First-principles data

distorted bare cubic TaN(100) surface, reaction MoOF4 → MoF4* + O*, surface cell area 1.54 nm², p = 10 Pa | transition-state theory on rev-vdW-DF2//r2SCAN+rVV10 (remark: this method missed its lab check on sticking probabilities; a lower path may exist; a structure isn't fully relaxed; its electronic state is in doubt; the ideal slab's distortion is peculiar to this cell) | kB T² d ln k/dT for the reaction from the adsorbed state at 250 °C 1.35 eV | log10(k/s⁻¹) from the adsorbed state at 250 °C 0.5 | log10 of the reactive sticking probability at 250 °C 0.0